Computed values

compound & space group & case & functional & lattice thermal conductivity (a) [W/(m K)] & lattice thermal conductivity (b) [W/(m K)] & lattice thermal conductivity (c) [W/(m K)] \\
\hline
SrSiF & R-3m & at 300 K & DFT-r2SCAN & 9.7 & 9.7 & 5.5 \\
Ba$_3$Mo$_2$O$_9$ & R-3c & at 300 K & DFT-r2SCAN & 1.1 & 1.1 & 1.4 \\